{"formula": "Pt₃MnO₆", "sg": "Cmmm", "xc": "AM05", "remark": "not the ground state", "net magnetic moment μ [μ_B/atom]": 0.49}
{"formula": "WFePb₂O₆", "sg": "Fm-3m", "case": "cell parameters taken from Ba₂FeWO₆", "xc": "r2SCAN", "net magnetic moment μ [μ_B/atom]": 0.40}